{"formula": "low-density a-InGaZnO4 (ρ = 5.24 g/cm³)", "case": "O atom (bonded to 1 In, 1 Ga and 1 Zn; 3.06 Å from the defect) at an O vacancy holding one H (charge -1; as H on metal; the missing O was bonded to 2 In and 1 Ga; nearest metals Ga at 1.8 Å, In at 2.2 Å, In at 2.5 Å, Ga at 3.2 Å and In at 3.5 Å)", "xc": "LAK on r2SCAN geometries", "remark": "such values missed their lab check; a learned potential made the glass; metals trap two of the electrons, and in HSE06 such forms are almost never as stable as charge +1; includes a lasting rearrangement of the glass", "quadrupole coupling C_Q of ¹⁷O [MHz]": 4.81}
{"formula": "a-SiO2 terminated by OH at an areal density of 4.1 nm⁻²", "case": "gain peak (mostly the symmetric C-H stretch of CH3 bonded to O) in the infrared difference spectrum (after less before, reacting groups only, field normal to the surface, 20 cm-1 line width) of the step O-H* + Si(nPr)(OMe)3 → O-Si(nPr)(OMe)2* + MeOH, cell area 1.5 nm²", "xc": "r2SCAN+rVV10", "remark": "such values missed their lab check in r2SCAN+rVV10; one small patch, and a learned potential made the glass; the product may have lower forms", "harmonic wavenumber [cm-1]": 3012}